| Formula | Symmetry | Functional | Remark | Result | experiment |
|---|---|---|---|---|---|
| AlInO4Zn | R3m, No. 160 | DFT-r2SCAN | doubtful: it includes the strain energy of another functional's geometry | ΔH_f -2.3 eV atom⁻¹ | - |
| cuprite (dicopper oxide) | - | PBE+D3 | - | conduction-band effective mass 0.95 m0 | electron mass 0.96 m_e |
| Ni3Sn-type Ni3Zr | - | DFT-r2SCAN | - | electronic DOS in a window of about ±0.2 eV centered on the Fermi energy 0.252 states/eV per atom | - |
| CuNiSn2 | P-3m1, No. 164 | MACE-MPA-0 (machine-learned potential) | - | average volume per atom 18 Å³/atom | - |